First-principles data

a TiTe$_{2}$(0001) (P-3m1)/ScPtSb(110) (F-43m) stack was studied in r2SCAN+rVV10 (remark: this method failed a lab check: work of separation), where its work of separation equals 0.72 J/m². Within r2SCAN, ZrCr2 on O-terminated diamond(111) is found to have an interface energy of -4.64 J/m². a V$_{2}$AlC(10-10) (P6$_{3}$/mmc) contact on ScPdSb(110) (F-43m) was studied in r2SCAN+rVV10 with HSE06 band edges (remark: this method failed a lab check: a barrier's change between two metals on one substrate), where its electron barrier equals 0.50 eV and its hole barrier equals -0.10 eV. a WC(10-11) (P-6m2) contact on MoS$_{2}$(0001) (P6$_{3}$/mmc) was studied in r2SCAN+rVV10 with HSE06 band edges (remark: this method failed a lab check: a barrier's change between two metals on one substrate), where its electron barrier equals 0.56 eV and its hole barrier equals 0.89 eV.